compound  system  functional  remark  ΔEB(Hf 4f7/2) relative to the substrate line [eV]
HfO2(001) (monoclinic, clean surface)  Hf atom (bonded to 4 N, and to 2 O of the surface) of intact adsorbed Hf(NMe2)4, 0.95 nm⁻² coverage  PBEsol ΔSCF on r2SCAN+rVV10 geometries  its lab check passed, but had no case like this; the surface is metastable, as it has a lower form; partly dissociated, with a bond stretched by over 18%; includes a rearrangement of the slab; less sure for a transition metal in a compound  -1.00